First-principles data

| Crystal | Space group | Functional | Result |
|---|---|---|---|
| BaB2Se4 | No. 87 | r2SCAN | electrons per atom (filled shells, Ba 5p) 6.0; band centre from the valence band top (filled shells, Ba 5p) -13.12 eV; electrons per atom (filled shells, B 2p) 2.3; electrons per atom (filled shells, Se 4p) 4.5; band centre from the valence band top (filled shells, Se 4p) -2.45 eV |
| HoPdGe | No. 44 | r2SCAN | electrons per atom (filled shells, Ho 5d) 2.1; band centre from the Fermi level (filled shells, Ho 5d) -2.75 eV; electrons per atom (filled shells, Pd 4d) 9.2; band centre from the Fermi level (filled shells, Pd 4d) -3.59 eV; electrons per atom (filled shells, Ge 4s) 1.3; band centre from the Fermi level (filled shells, Ge 4s) -8.96 eV |
| Pd7SbP2 | No. 139 | r2SCAN | electrons per atom (filled shells, P 3p) 3.5; band centre from the Fermi level (filled shells, P 3p) -5.48 eV |
| C10H18Cu3N4O16P4 | No. 2 | r2SCAN+rVV10 | electrons per atom (filled shells, N 2p) 3.3; band centre from the valence band top (filled shells, N 2p) -6.19 eV; electrons per atom (filled shells, H 1s) 0.5; band centre from the valence band top (filled shells, H 1s) -6.76 eV; electrons per atom (filled shells, Cu 3d) 9.2; band centre from the valence band top (filled shells, Cu 3d) -1.81 eV |